Relaxed structures from a DFT study of Na on Al's site in InAlP2 (P-4m2)

They can include metastable forms and reference structures, such as a clean host or a free molecule. Learned potentials proposed many of the starting structures, and made any amorphous part.

A periodic cell (Al11In12NaP24, charge -2), relaxed in r2SCAN:
48
Lattice="-4.0164 -8.0328 -5.6938 4.0164 -8.0328 5.6938 -8.0328 4.0164 5.6938" pbc="T T T"
Al -6.092 -6.032 -2.902
Al -1.991 -10.068 -2.8
P -2.031 -12.084 -1.591
P -6.021 -4.042 -1.582
P -6.018 -8.022 -1.546
P -2.006 -3.837 -1.459
P -1.996 -8.229 -1.438
In -4.007 -12.055 0.004
In -0.051 -12.075 -0.004
In -3.989 -8.061 0.01
In -0.003 -8.078 0.005
In -8.021 -8.016 0.003
In -7.988 -3.998 0.006
In -4.002 -3.972 -0.007
In -0.023 -3.96 0.004
P -0.216 -14.062 1.452
P -4.009 -6.015 1.539
P 0.007 -6.016 1.505
P -7.806 -2.001 1.455
P -4.052 -10.062 1.584
P 0.002 -10.069 1.562
P -8.016 -6.023 1.568
P -3.95 -1.982 1.579
P 0.048 -1.982 1.575
Al -2.012 -10.056 2.84
Al -1.984 -6.013 2.807
Al 1.986 -6.028 2.823
Na -10.041 -2.026 2.829
Al -5.955 -1.988 2.823
Al -6.044 -10.057 2.884
Al 1.977 -10.019 2.887
Al -6.003 -6.027 2.855
Al -1.95 -1.991 2.85
P -2 -8.013 4.093
P 1.976 -8.003 4.1
P -6.006 -4.008 4.14
P -1.994 -4.015 4.131
P -6.045 -12.052 4.184
P -6.03 -8.035 4.16
P -6.024 0.009 4.159
In -3.977 -8.047 5.693
In -0.008 -8.031 5.685
In 3.952 -8.016 5.696
In -4.005 -4.022 5.693
P -4.053 -6.019 7.25
P -4.018 -2.006 7.245
P -0.097 -6.027 7.25
Al -2.067 -6.016 8.564

A periodic cell (Al11In12NaP24, atomic moments summing to 1 μB), relaxed in r2SCAN:
48
Lattice="-4.0164 -8.0328 -5.6938 4.0164 -8.0328 5.6938 -8.0328 4.0164 5.6938" pbc="T T T"
Al -6.095 -6.027 -2.908
Na -1.978 -6.084 -2.618
P -2.011 -12.102 -1.56
P -6.046 -8.028 -1.579
P -6.06 -4.031 -1.595
P -2.015 -3.669 -1.352
P -2.016 -8.439 -1.291
In -0.022 -16.02 0.003
In -0.003 -12.097 0
In -4.11 -8.055 0.041
In -8.034 -8.016 -0.011
In -8.028 -3.97 0.006
In -4.109 -3.997 0.007
P -0.141 -14.058 1.527
P -0.007 -10.074 1.542
P -8.012 -6.013 1.538
P -4.018 -6.018 1.537
P 0.006 -6.019 1.52
P -7.869 -1.98 1.494
P -3.949 -1.977 1.538
P -4.051 -10.08 1.567
P 0.035 -1.976 1.556
Al -2.02 -10.044 2.83
Al -10.012 -6.13 2.806
Al -1.997 -6.019 2.817
Al -5.96 -1.987 2.796
Al -1.964 -2.009 2.837
Al -6.05 -10.043 2.868
Al -6.021 -6.029 2.851
P -6.022 -8.032 4.146
P -2.009 -8.023 4.088
P 1.998 -8.003 4.122
P -5.996 -4 4.107
P -2 -4.016 4.111
P -6.009 0.011 4.118
P -6.042 -12.04 4.158
In -3.989 -8.039 5.684
In -0.018 -8.019 5.66
In -7.944 -4.036 5.711
In -4 -4.003 5.672
In -0.005 -4.035 5.679
In -7.967 0.037 5.709
P -4.03 -6.006 7.216
P -0.08 -6.029 7.229
P -4.015 -1.998 7.226
Al -2.053 -6.002 8.544
Al -6.031 -5.939 8.483
Al -6.018 -2.016 8.508

A periodic cell (Al11In12NaP24, charge +2, atomic moments summing to 1 μB), relaxed in r2SCAN with forces of up to 0.16 eV/Å left:
48
Lattice="-4.0164 -8.0328 -5.6938 4.0164 -8.0328 5.6938 -8.0328 4.0164 5.6938" pbc="T T T"
Al -6.556 -6.009 -2.688
P -2.001 -8.053 -1.659
P -2.118 -12.073 -1.601
P -6.122 -8.01 -1.607
P -6.07 -4.017 -1.621
P -2.044 -3.944 -1.525
In -0.09 -12.272 -0.06
In -4.073 -7.947 -0.101
In -8.102 -4.118 -0.092
In -4.055 -4.034 -0.043
In 0.035 -15.696 0.052
In 0.014 -8.255 0.121
In -0.086 -3.679 0.112
P -4.082 -9.99 1.425
P -8.092 -6.071 1.494
P -4.102 -6.019 1.516
P -0.088 -5.999 1.474
P -8.107 -2.129 1.483
P -4.071 -1.985 1.456
P -0.069 -10.254 1.6
P -0.053 -1.714 1.615
P -10.116 -2.459 2.414
Al -6.074 -10.034 2.748
Al -2.136 -10.042 2.786
Al -10.059 -6.059 2.801
Al -6.112 -6.043 2.812
Al -2.089 -6.032 2.792
Al 1.915 -6.023 2.778
Al -5.98 -2.02 2.782
Al -2.111 -1.976 2.802
Al 1.963 -10.014 2.904
P -2.103 -3.999 4.045
P -6.088 -12.017 4.078
P -6.106 -8.074 4.097
P -2.116 -8.049 4.092
P -6.104 -4.03 4.108
P -6.134 0.005 4.117
P 1.973 -7.959 4.156
Na -8.258 -1.934 4.309
In -0.09 -8.015 5.601
In -4.071 -4.038 5.644
In -0.121 -3.968 5.606
In -4.131 -8.053 5.665
In -4.121 -0.048 5.669
P -0.222 -5.993 7.138
P -4.146 -6.04 7.196
P -4.09 -2.041 7.193
Al -2.183 -6.022 8.513

A periodic cell (Al11In12NaP24, charge +4), relaxed in r2SCAN with forces of up to 0.20 eV/Å left:
48
Lattice="-4.0164 -8.0328 -5.6938 4.0164 -8.0328 5.6938 -8.0328 4.0164 5.6938" pbc="T T T"
Al -6.618 -6.005 -2.591
P -2.184 -12.019 -1.66
P -6.117 -8.016 -1.589
P -2.031 -7.91 -1.593
P -2.02 -4.143 -1.609
P -6.148 -3.997 -1.54
In -4.104 -7.953 -0.054
In -4.086 -4.117 -0.073
In -8.154 -4.02 0.047
In -0.016 -8.255 0.173
In -0.01 -3.81 0.164
P -4.094 -10.001 1.441
P -4.032 -2.047 1.411
P -8.093 -6.029 1.533
P -4.089 -6.025 1.538
P -0.086 -6.029 1.531
P -0.132 -10.28 1.618
P -8.137 -1.991 1.589
P -0.088 -1.774 1.599
Al -6.094 -10.026 2.73
P -10.11 -2.011 2.724
Al -2.195 -10.052 2.833
Al -6.084 -6.013 2.809
Al -2.097 -6.025 2.833
Al 1.946 -6.026 2.758
Al -10.075 -5.934 2.786
Al -5.935 -2.03 2.758
Al -2.143 -1.986 2.825
P -6.018 -12.032 4.04
P 1.85 -8.075 4.019
P -6.045 -8.061 4.074
P -2.106 -8.053 4.098
P -6.106 -4.037 4.134
P -2.099 -3.997 4.07
P -6.089 0.007 4.117
Na -8.017 -2.023 4.402
In -8.132 -7.774 5.332
In -0.104 -8.059 5.623
In -4.074 -4.016 5.643
In -0.13 -3.967 5.635
In -4.088 -8.016 5.67
In -4.102 -0.008 5.702
P -0.155 -6.021 7.114
P -4.107 -6.022 7.19
P -4.09 -2.024 7.195
Al -6.078 -6.124 8.458
Al -2.116 -6.052 8.467
In -4.092 -4.286 10.999

A periodic cell (Al11In12NaP24, charge -1, atomic moments summing to 0.5 μB), relaxed in r2SCAN:
48
Lattice="-4.0164 -8.0328 -5.6938 4.0164 -8.0328 5.6938 -8.0328 4.0164 5.6938" pbc="T T T"
Al -6.081 -6.026 -2.918
Na -1.976 -6.122 -2.682
P -2.011 -12.085 -1.566
P -6.036 -8.024 -1.57
P -6.033 -4.033 -1.595
P -2.012 -3.793 -1.423
P -2.005 -8.405 -1.297
In -0.015 -12.097 0.008
In -8.035 -8.014 -0.015
In -4.08 -8.049 0.042
In -8.004 -3.974 -0.01
In -4.043 -3.964 -0.008
P -0.138 -14.067 1.512
P -8.011 -6.013 1.539
P -4.016 -6 1.534
P 0.007 -5.999 1.51
P -7.865 -2 1.477
P -4.055 -10.073 1.576
P 0.004 -10.072 1.559
P -3.962 -1.972 1.566
P 0.042 -1.966 1.563
Al -2.015 -10.044 2.835
Al -10.012 -6.093 2.826
Al -1.992 -6.016 2.809
Al -5.977 -1.977 2.799
Al -1.961 -1.998 2.835
Al -6.055 -10.05 2.873
Al 1.999 -10.005 2.853
Al -6.016 -6.027 2.85
P -6.026 -8.032 4.149
P -2.006 -8.015 4.092
P 1.988 -7.994 4.106
P -6.001 -3.999 4.116
P -1.999 -4.012 4.113
P -6.028 0.017 4.136
P -6.047 -12.044 4.165
In -3.987 -8.051 5.692
In -0.01 -8.027 5.67
In 3.968 -7.991 5.691
In -7.961 -4.036 5.721
In -4.002 -4.014 5.678
In -0.001 -4.029 5.683
In -8.03 0.067 5.694
P -4.043 -6.012 7.23
P -0.083 -6.027 7.236
P -4.021 -1.998 7.226
Al -2.059 -6.004 8.549
Al -6.034 -2.006 8.51

A periodic cell (Al11In12NaP24, charge +1, atomic moments summing to 0.5 μB), relaxed in r2SCAN with forces of up to 0.15 eV/Å left:
48
Lattice="-4.0164 -8.0328 -5.6938 4.0164 -8.0328 5.6938 -8.0328 4.0164 5.6938" pbc="T T T"
Al -6.473 -6.003 -2.772
P -2.099 -12.065 -1.622
P -1.96 -8.084 -1.616
P -6.103 -7.994 -1.619
P -6.08 -4.021 -1.627
P -2.034 -3.947 -1.523
In -4.059 -7.956 -0.098
In -8.125 -4.113 -0.105
In -4.054 -4.03 -0.052
In -0.153 -12.482 0.03
In -0.068 -15.517 0.094
In 0.016 -8.285 0.131
In -0.093 -3.641 0.111
P -4.086 -10 1.433
P -8.092 -6.065 1.49
P -4.109 -6.016 1.516
P -0.093 -5.996 1.46
P -8.064 -2.134 1.495
P -4.049 -1.977 1.452
P -0.071 -10.311 1.567
P -0.043 -1.649 1.581
P -10.067 -2.475 2.464
Al -6.081 -10.029 2.77
Al -2.117 -10.045 2.774
Al -10.071 -6.057 2.794
Al -6.119 -6.061 2.827
Al -2.088 -6.03 2.787
Al 1.901 -6.023 2.776
Al -5.961 -2.02 2.776
Al -2.079 -1.964 2.789
Al 1.938 -10.025 2.89
P -2.094 -3.992 4.04
P -6.15 -12.002 4.114
P -6.167 -8.076 4.128
P -2.133 -8.052 4.089
P 1.952 -7.98 4.113
P -6.094 -4.032 4.111
P -6.128 0.015 4.116
Na -8.23 -1.931 4.332
In -0.087 -8.008 5.582
In -4.064 -4.037 5.644
In -0.094 -3.972 5.587
In -4.161 -8.063 5.662
In -4.108 -0.039 5.658
P -0.223 -5.989 7.14
P -4.148 -6.044 7.196
P -4.09 -2.034 7.189
Al -2.186 -5.996 8.523

A periodic cell (Al11In12NaP24, charge +3, atomic moments summing to 0.5 μB), relaxed in r2SCAN with forces of up to 0.22 eV/Å left:
48
Lattice="-4.0164 -8.0328 -5.6938 4.0164 -8.0328 5.6938 -8.0328 4.0164 5.6938" pbc="T T T"
Al -2.041 -9.974 -2.893
Al -6.605 -6.006 -2.636
P -2.143 -12.04 -1.643
P -6.114 -8.013 -1.605
P -2.018 -7.912 -1.598
P -2.019 -4.149 -1.607
P -6.15 -4 -1.56
In -0.111 -12.307 -0.133
In -4.097 -7.962 -0.062
In -4.098 -4.121 -0.071
In -8.181 -4.031 0.005
In 0.002 -8.318 0.143
In 0 -3.748 0.142
P -4.082 -10.014 1.426
P -4.019 -2.035 1.394
P -8.1 -6.026 1.52
P -4.114 -6.038 1.542
P -0.094 -6.035 1.491
P -0.104 -10.349 1.581
P -8.123 -1.996 1.572
P -0.064 -1.705 1.565
Al -6.071 -10.026 2.739
P -10.082 -2.015 2.719
Al -5.918 -2.029 2.747
Al -2.152 -10.06 2.796
Al 1.953 -10.121 2.787
Al -6.118 -6.039 2.83
Al -2.096 -6.029 2.803
Al 1.912 -6.03 2.759
Al -2.101 -1.979 2.795
P 1.882 -8.056 4.046
P -2.095 -3.996 4.043
P -6.084 -12.008 4.067
P -6.099 -8.077 4.093
P -2.112 -8.057 4.072
P -6.093 -4.038 4.117
P -6.086 0.008 4.102
Na -8.007 -2.017 4.409
In -8.132 -11.78 5.552
In -4.11 -8.015 5.633
In -0.107 -8.035 5.592
In -4.06 -4.007 5.64
In -0.115 -3.978 5.6
In -4.1 -0.009 5.693
P -0.202 -6.009 7.122
P -4.12 -6.026 7.174
P -4.089 -2.02 7.194
Al -2.164 -6.019 8.5

A periodic cell (Al11In12NaP24, atomic moments summing to 1 μB), relaxed in r2SCAN:
48
Lattice="-4.0164 -8.0328 -5.6938 4.0164 -8.0328 5.6938 -8.0328 4.0164 5.6938" pbc="T T T"
Al -6.033 -6.037 -2.942
P -1.999 -12.076 -1.572
P -6.019 -8.022 -1.59
P -5.986 -4.031 -1.626
P -1.959 -3.872 -1.516
P -1.985 -8.346 -1.356
In -8.007 -4.08 -0.105
In -3.974 -3.998 -0.06
In -0.009 -12.101 0
In -8.01 -8.023 -0.029
In -4.057 -8.027 0.004
P -7.536 -1.986 1.215
P -0.058 -14.077 1.515
P -4.027 -10.055 1.54
P 0.022 -10.069 1.539
P -8.002 -6.015 1.526
P -4 -5.999 1.516
P 0.026 -5.994 1.502
P -3.911 -1.99 1.507
P 0.054 -1.979 1.541
Al -6.022 -10.04 2.834
Al -2.001 -10.037 2.803
Al -10.007 -6.093 2.809
Al -5.997 -6.011 2.822
Al -1.977 -6.002 2.788
Na -9.748 -2.125 2.767
Al -1.933 -2 2.825
Al -5.85 -1.978 2.851
P -6.048 -12.042 4.125
P -6.032 -8.023 4.115
P -1.967 -8.01 4.064
P 2.008 -7.995 4.088
P -5.99 -3.999 4.112
P -1.989 -4.01 4.099
P -6.007 0.023 4.125
In -3.99 -7.924 5.6
In 0.02 -8.012 5.654
In 3.975 -7.997 5.678
In -7.961 -4.026 5.714
In -3.981 -3.995 5.67
In 0.007 -4.02 5.663
In -8.023 0.058 5.675
P -4.022 -5.994 7.225
P -0.037 -6.019 7.214
P -4.005 -1.99 7.218
Al -6.017 -5.992 8.54
Al -2.018 -6.012 8.516
Al -6.016 -2 8.498

A periodic cell (Al23In24NaP48, charge -2), relaxed in r2SCAN:
96
Lattice="0 8.0328 11.3876 8.0328 -12.0491 0 8.0328 12.0491 0" pbc="T T T"
In 7.984 -8.045 0
In 8.022 -4.019 0.004
In 12.054 -4.022 0.004
In 4.045 0.009 0.015
In 12.051 0.01 -0.001
In 16.024 0.006 0.016
In 4.054 4.007 0.003
P 7.831 -10.039 1.449
P 8.029 -1.998 1.548
P 12.041 -2.002 1.548
P 4.207 2.011 1.45
P 8.082 2.012 1.54
P 11.987 2.014 1.541
P 8.028 6.013 1.537
P 12.043 6.014 1.535
P 8.029 -6.011 1.551
P 4.005 -2.027 1.558
P 4.004 6.037 1.554
P 8.035 10.021 1.56
Al 6.019 -6.034 2.844
Al 6.065 2.009 2.794
Al 10.033 2.002 2.842
Al 14.003 2.008 2.792
Al 6.014 6.017 2.843
Al 10.034 5.965 2.836
Al 6.022 10.047 2.848
Al 10.031 -5.935 2.89
Al 6.014 -2.002 2.85
Al 10.034 -1.953 2.852
Na 2.001 1.997 2.857
Al 10.035 9.953 2.9
P 6.02 -4.02 4.142
P 6.023 0.007 4.14
P 14.055 0.006 4.138
P 6.02 4.011 4.135
P 10.036 3.983 4.144
P 14.051 4.008 4.136
P 10.037 7.927 4.147
P 6.02 8.03 4.142
P 10.037 -3.918 4.157
P 10.038 0.026 4.166
P 2.006 4.243 4.211
P 10.037 11.818 4.235
In 8.058 -7.976 5.673
In 8.028 -4.016 5.705
In 3.993 -0.041 5.69
In 8.012 -0.008 5.699
In 12.066 -0.007 5.698
In 8.019 4.01 5.679
In 12.051 4.012 5.679
In 3.983 4.071 5.679
In 4.011 8.034 5.705
In 8.032 8.027 5.697
In 12.04 8.028 5.697
In 8.05 12.009 5.692
P 4.001 2.02 7.198
P 8.028 2.01 7.245
P 12.046 2.011 7.243
P 8.033 6.005 7.239
P 12.034 6.008 7.24
P 8.037 14.076 7.197
P 8.011 -6.005 7.28
P 8.032 -2.009 7.261
P 4.026 6.046 7.281
P 4.005 10.043 7.261
P 8.007 10.013 7.27
P 12.061 10.013 7.271
Al 5.989 2.015 8.504
Al 10.036 1.995 8.55
Al 6.034 6.027 8.541
Al 10.032 6.016 8.54
Al 14.032 6.028 8.54
Al 10.032 10.033 8.536
Al 6.048 14.065 8.504
Al 10.034 14.064 8.506
Al 6.02 -2.025 8.555
Al 10.034 -2.008 8.575
Al 2.001 6.044 8.561
Al 6.013 10.023 8.556
P 6.005 0.02 9.787
P 2.002 4.011 9.832
P 6.024 4.011 9.821
P 10.039 4.012 9.84
P 14.052 4.013 9.819
P 6.035 8.007 9.826
P 10.038 8.023 9.836
P 14.036 8.009 9.825
P 6.033 12.07 9.787
P 10.035 12.057 9.818
P 10.037 0.006 9.861
P 2.002 8.035 9.871
In 4.015 4.022 11.383
In 8.021 8.043 11.385
In 8.017 12.042 11.365
In 12.053 12.042 11.364
In 8.024 16.07 11.386

A periodic cell (Al23In24NaP48, charge +4), relaxed in r2SCAN:
96
Lattice="0 8.0328 11.3876 8.0328 -12.0491 0 8.0328 12.0491 0" pbc="T T T"
In 8.059 -4.015 0.005
In 12.017 -0.056 0.013
In 4.048 -0.019 0.018
In 8.063 -0.049 0.004
In 4.038 4.04 0.018
In 12.026 4.06 0.024
In 8.054 8.02 0.003
P 8.111 2.016 1.476
P 11.981 2 1.506
P 4.055 6.025 1.549
P 8.049 -6.075 1.582
P 4.057 -2.006 1.551
P 8.05 -2.035 1.571
P 12.047 -2.037 1.558
P 4.008 2.01 1.608
P 8.051 6.039 1.564
P 12.044 6.049 1.555
P 8.049 10.071 1.594
P 1.996 2.009 2.722
Al 10.094 -6.08 2.811
Al 5.999 -6.021 2.83
Al 6.22 2.009 2.8
Al 5.999 10.028 2.838
Al 10.096 10.091 2.816
Al 6.05 -2.026 2.858
Al 10.051 -2.049 2.86
Al 10.02 2.01 2.878
Al 6.05 6.036 2.854
Al 10.047 6.06 2.861
Al 13.578 2.004 3.158
P 10.055 -4.087 4.133
P 6.05 -4.035 4.137
P 10.061 -0.019 4.138
P 2.072 0.135 4.1
P 2.073 3.886 4.107
P 10.053 4.033 4.144
P 14.092 4.027 4.147
P 6.058 8.041 4.139
P 10.048 8.096 4.136
P 6.049 -0.011 4.157
P 14.086 -0.018 4.152
P 6.054 4.026 4.162
Na 4.098 2.013 4.37
In 8.054 -4.038 5.68
In 8.072 0.003 5.702
In 12.036 -0.004 5.724
In 8.069 4.026 5.723
In 12.037 4.018 5.712
In 8.054 8.044 5.701
In 12.063 7.97 5.657
In 4.04 8.088 5.656
In 8.061 12.11 5.7
In 8.06 15.998 5.705
In 4.088 -0.206 5.857
In 4.098 4.227 5.865
P 8.064 -6.051 7.212
P 8.049 -2.025 7.221
P 4.036 2.009 7.226
P 12.082 2.01 7.241
P 8.049 6.042 7.25
P 12.055 6.01 7.238
P 4.043 10.041 7.245
P 8.061 10.071 7.213
P 8.057 2.001 7.251
P 4.043 6.177 7.338
P 12.052 9.893 7.325
P 8.049 14.051 7.286
Al 6.076 -2.034 8.529
Al 10.048 -2.007 8.488
Al 6.041 2.03 8.523
Al 10.076 2.037 8.515
Al 2.004 6.009 8.546
Al 10.049 6.009 8.542
Al 14.066 5.976 8.498
Al 6.055 10.063 8.532
Al 6.083 6.05 8.593
Al 10.016 10.03 8.572
Al 6.027 14.057 8.571
Al 10.069 14.067 8.552
P 5.972 -0.021 9.814
P 10.117 -0.013 9.798
P 2.032 4.024 9.845
P 6.05 4.013 9.844
P 10.058 4.006 9.844
P 14.082 4.019 9.848
P 10.044 8.014 9.832
P 14.01 8.014 9.815
P 2.072 8.059 9.821
P 10.066 12.055 9.823
P 6.053 8.074 9.859
P 6.034 12.041 9.856
In 8.051 0.335 11.104
In 8.046 19.737 11.129
In 4.042 4.027 11.381
In 12.067 4.011 11.375
In 8.062 12.101 11.364

A periodic cell (Al23In24NaP48, charge +1, atomic moments summing to 0.5 μB), relaxed in r2SCAN:
96
Lattice="0 8.0328 11.3876 8.0328 -12.0491 0 8.0328 12.0491 0" pbc="T T T"
In 8.025 -4.162 0.017
In 12.045 -4.045 0.008
In 8.057 -0.054 0.015
In 3.93 3.983 0.029
In 8.02 8.16 0.004
In 7.922 -8.469 0.122
In 8.03 -11.55 0.204
P 8.022 -6.24 1.526
P 8.028 -2.084 1.537
P 4.034 -2.038 1.524
P 12.039 -2.013 1.538
P 4.065 1.863 1.535
P 8.074 2.026 1.488
P 11.959 2.01 1.491
P 12.037 6.008 1.537
P 8.015 6.091 1.531
P 8.027 10.243 1.507
P 3.995 5.996 1.565
P 2.029 1.501 2.449
Al 6.023 -6.048 2.812
Al 6.026 -2.032 2.839
Al 10.033 -2.006 2.837
Al 6.161 2.003 2.815
Al 6.011 6.028 2.84
Al 10.021 6.017 2.824
Al 10.036 9.987 2.772
Al 6.031 10.055 2.8
Al 10.011 -6.031 2.866
Al 10.009 2.019 2.864
Al 13.755 2.037 2.952
P 6.029 -4.043 4.123
P 10.024 -4.001 4.129
P 2.12 -0.068 4.076
P 10.045 0.005 4.133
P 14.08 0.023 4.104
P 10.036 4.023 4.144
P 10.025 8.018 4.114
P 6.021 8.052 4.119
P 6.03 -0.009 4.154
P 5.984 4.029 4.176
P 14.072 4.018 4.151
P 2.03 4.115 4.223
Na 3.851 2.11 4.314
In 12.041 7.958 5.647
In 8.077 12.123 5.636
In 8.029 -4.012 5.692
In 8.052 -0.017 5.708
In 12.046 0.028 5.696
In 0.028 4.043 5.716
In 8.026 4.003 5.696
In 12.032 4.004 5.716
In 8.024 8.033 5.676
In 4.006 8.108 5.664
In 4.093 -0.17 5.851
In 3.977 4.333 5.87
P 8.023 -2.021 7.249
P 8.03 1.996 7.241
P 4.015 2.051 7.203
P 8.035 6.024 7.228
P 4.02 10.078 7.245
P 8.044 10.08 7.177
P 8.017 14.07 7.242
P 8.012 -6 7.264
P 12.014 2.004 7.276
P 12.061 6.006 7.267
P 12.03 9.894 7.297
P 4.01 6.243 7.409
Al 10.043 -2.003 8.547
Al 6.021 1.994 8.532
Al 10.031 6.002 8.54
Al 9.996 10.032 8.547
Al 6.042 10.075 8.512
Al 10.034 14.076 8.52
Al 6.019 -2.039 8.567
Al 10 1.97 8.591
Al 6.075 6.041 8.579
Al 1.938 6.083 8.62
Al 14.065 6.05 8.584
Al 6 14.05 8.555
P 6.015 -0.018 9.822
P 1.998 4.03 9.837
P 6.031 3.999 9.826
P 10.033 3.996 9.849
P 14.049 4.019 9.837
P 10.034 8.017 9.826
P 6.091 8.067 9.815
P 10.016 12.062 9.807
P 9.947 -0.05 9.9
P 14.119 8.047 9.893
P 1.931 8.092 9.908
P 5.968 12.041 9.864
In 4.035 7.94 11.29
In 12.063 8.004 11.348
In 12.033 12.069 11.339
In 4.021 3.991 11.366
In 8.011 12.118 11.359

A periodic cell (Al23In24NaP48, charge -1, atomic moments summing to 0.5 μB), relaxed in r2SCAN:
96
Lattice="0 8.0328 11.3876 8.0328 -12.0491 0 8.0328 12.0491 0" pbc="T T T"
In 8.029 -8.052 0.034
In 8.033 -4.019 0.009
In 12.054 -4.019 0.006
In 4.054 0.021 0.006
In 8.037 0.007 0.003
In 12.049 0.008 0.004
In 4.043 3.997 0.025
P 7.862 -10.068 1.489
P 4.021 -2.021 1.54
P 4.183 1.995 1.492
P 8.087 2.015 1.539
P 12.001 2.016 1.541
P 8.029 6.013 1.539
P 12.057 6.015 1.543
P 8.026 10.028 1.539
P 8.046 -6.016 1.563
P 8.032 -2.001 1.552
P 12.052 -2.001 1.551
P 4.012 6.034 1.557
Al 6.032 -6.03 2.847
Al 10.04 -1.96 2.849
Al 6.076 2.021 2.799
Al 10.042 2.014 2.848
Al 14.005 2.015 2.81
Al 6.02 6.019 2.846
Al 10.04 5.969 2.825
Al 10.04 9.906 2.82
Al 10.047 -5.949 2.896
Al 6.021 -2.012 2.851
Al 6.027 10.036 2.853
Na 2.008 1.891 2.992
P 6.034 -4.02 4.147
P 6.049 0.007 4.129
P 14.039 0.002 4.137
P 6.027 4.018 4.143
P 10.048 4.001 4.15
P 14.067 4.017 4.141
P 6.019 8.028 4.149
P 10.045 -3.929 4.154
P 10.045 0.025 4.151
P 2.017 4.216 4.216
P 10.041 7.937 4.151
P 10.037 11.633 4.385
In 8.067 -7.956 5.682
In 8.043 -4.01 5.707
In 4.085 0 5.721
In 8.038 -0.002 5.702
In 12.047 -0.004 5.707
In 8.029 4.012 5.686
In 12.065 4.012 5.686
In 3.997 4.091 5.686
In 4.011 8.038 5.711
In 8.028 8.017 5.694
In 12.057 8.018 5.69
In 7.968 12.034 5.738
P 4.018 2.038 7.22
P 8.037 2.01 7.248
P 12.05 2.011 7.248
P 8.041 6.011 7.245
P 12.043 6.013 7.241
P 8.037 14.091 7.214
P 8.019 -5.992 7.286
P 8.04 -2.001 7.259
P 4.036 6.055 7.289
P 4.013 10.045 7.266
P 8.018 10.004 7.275
P 12.066 10.016 7.258
Al 6.018 2.016 8.529
Al 6.043 6.028 8.548
Al 10.042 6.02 8.541
Al 14.04 6.031 8.543
Al 10.044 10.041 8.542
Al 6.038 14.069 8.524
Al 10.041 14.064 8.517
Al 6.038 -2.003 8.558
Al 10.04 -2.004 8.572
Al 10.042 1.998 8.554
Al 2.009 6.049 8.56
Al 6.013 10.036 8.566
P 6.032 0.019 9.826
P 2.011 4.017 9.827
P 6.03 4.015 9.836
P 10.042 4.015 9.842
P 14.057 4.019 9.832
P 6.052 8.016 9.828
P 10.044 8.028 9.833
P 14.028 8.025 9.819
P 6.035 12.071 9.815
P 10.047 12.058 9.815
P 10.048 0.004 9.866
P 2.011 8.041 9.87
In 4.019 4.008 11.38
In 16.029 8.047 11.386
In 8.034 12.045 11.369
In 12.056 12.048 11.372
In 8.033 16.056 11.378

A periodic cell (Al11In12NaP24, charge +4), relaxed in HSE06 with forces of up to 0.21 eV/Å left:
48
Lattice="-4.0164 -8.0328 -5.6938 4.0164 -8.0328 5.6938 -8.0328 4.0164 5.6938" pbc="T T T"
Al -6.638 -6.005 -2.567
P -2.184 -12.013 -1.667
P -6.107 -8.022 -1.582
P -2.015 -7.888 -1.597
P -2.009 -4.166 -1.603
P -6.15 -3.984 -1.534
In -4.087 -7.951 -0.057
In -4.082 -4.125 -0.076
In -8.157 -4.023 0.055
In -0.026 -8.252 0.173
In -0.017 -3.811 0.168
P -4.106 -9.991 1.444
P -4.028 -2.056 1.396
P -8.089 -6.037 1.532
P -4.089 -6.028 1.537
P -0.083 -6.031 1.521
P -0.122 -10.277 1.629
P -8.133 -1.994 1.602
P -0.089 -1.771 1.609
Al -6.106 -10.029 2.731
P -10.13 -2.009 2.701
Al -2.197 -10.045 2.826
Al -6.083 -6.006 2.813
Al -2.093 -6.031 2.828
Al 1.944 -6.027 2.758
Al -10.069 -5.921 2.789
Al -5.923 -2.032 2.759
Al -2.147 -1.993 2.828
P -6.008 -12.031 4.043
P 1.846 -8.085 4.012
P -6.036 -8.059 4.067
P -2.116 -8.053 4.109
P -6.116 -4.034 4.144
P -2.091 -4.007 4.075
P -6.104 0 4.124
Na -8.016 -2.019 4.385
In -8.127 -7.739 5.316
In -0.107 -8.057 5.622
In -4.074 -4.01 5.637
In -0.124 -3.962 5.639
In -4.098 -8.017 5.681
In -4.108 -0.008 5.69
P -0.162 -6.017 7.118
P -4.097 -6.014 7.184
P -4.097 -2.019 7.184
Al -6.064 -6.144 8.462
Al -2.119 -6.055 8.48
In -4.089 -4.315 10.985

A periodic cell (Al11In12NaP24, charge +3, net moment 1 μB), relaxed in HSE06 with forces of up to 0.15 eV/Å left:
48
Lattice="-4.0164 -8.0328 -5.6938 4.0164 -8.0328 5.6938 -8.0328 4.0164 5.6938" pbc="T T T"
Al -2.044 -9.963 -2.896
Al -6.604 -6.005 -2.631
P -2.132 -12.034 -1.652
P -6.108 -8.015 -1.6
P -2.002 -7.9 -1.604
P -2.003 -4.156 -1.605
P -6.148 -3.995 -1.551
In -0.111 -12.256 -0.157
In -4.081 -7.955 -0.069
In -4.085 -4.127 -0.075
In -8.182 -4.018 0.017
In -0.015 -8.316 0.148
In -0.014 -3.747 0.148
P -4.086 -10.005 1.419
P -4.014 -2.041 1.386
P -8.101 -6.026 1.517
P -4.108 -6.038 1.54
P -0.088 -6.033 1.478
P -0.107 -10.353 1.583
P -8.126 -1.993 1.593
P -0.068 -1.696 1.567
Al -6.071 -10.029 2.741
P -10.11 -2.011 2.709
Al -5.915 -2.029 2.747
Al -2.157 -10.056 2.795
Al 1.954 -10.135 2.78
Al -6.116 -6.032 2.828
Al -2.086 -6.034 2.8
Al 1.908 -6.033 2.763
Al -2.102 -1.987 2.799
P 1.887 -8.07 4.035
P -6.085 -12.011 4.072
P -6.099 -8.073 4.088
P -2.12 -8.057 4.088
P -6.106 -4.035 4.128
P -2.094 -4.006 4.056
P -6.097 0.006 4.113
Na -8.007 -2.015 4.403
In -4.121 -8.021 5.646
In -0.098 -8.038 5.592
In -4.068 -4.003 5.641
In -0.102 -3.977 5.6
In -4.103 -0.016 5.692
P -0.2 -6.011 7.12
P -4.115 -6.023 7.174
P -4.093 -2.021 7.202
Al -2.159 -6.024 8.503
In -4.123 -3.798 11.221
